Calculated properties

Task: estimate the r²SCAN result for Ti₂AuN MAX phase (face: (0 0 1), rich: N).
Answer: γ_(001) (most stable termination, N-rich limit) 1.26 J/m² and work function of the energetically preferred (001) termination in the nitrogen-rich limit 4.23 eV

Task: estimate the RPBE result for the (100) surface of LaMgCo4 [F-43m] (remark: on (100), next to Co, La and Mg).
Answer: ΔE‡(N₂* dissociation, RPBE) 1.44 eV, N₂ dissociation TS energy (RPBE) 0.64 eV and RPBE dissociative adsorption energy of N₂ (adjacent fragments) -0.24 eV